Computed values

Within r²SCAN ΔSCF on r²SCAN+rVV10 geometries, a surface Al atom (bonded to 6 Ru and 3 Al, and to O of the adsorbate; level with the adsorbate-free surface's top heavy atom) beside intact adsorbed OH on pristine RuAl(110) (coverage 1.00 per nm²) (remark: its lab check passed, but had no case like this) is found to have a core-level Al 2p3/2 binding-energy shift (relative to the substrate's own line) of 0.70 eV, an initial-state part of the Al 2p3/2 shift (relative to the substrate's own line) of 0.67 eV and a final-state (screening) part of the Al 2p3/2 shift (relative to the substrate's own line) of 0.03 eV.
Within transition-state theory with Eckart tunneling on ωB97M-V//ωB97X-D3(BJ), the gas-phase reaction WCl5 + B(OH)(OSiH3)2 → W(OB(OSiH3)2)Cl4 + HCl (second reactant: a molecular model of boron's hydroxyl; surface modeled: silica) (remark: not checked against measurements; strong spin-orbit coupling is left out) is found to have a log10 of the reaction probability per collision (100 °C, high-pressure limit) of -7.6, a log10 of the reaction probability per collision (200 °C, high-pressure limit) of -7.3, a log10 of the reaction probability per collision (300 °C, high-pressure limit) of -7.1 and a log10 of the reaction probability per collision (400 °C, high-pressure limit) of -7.0.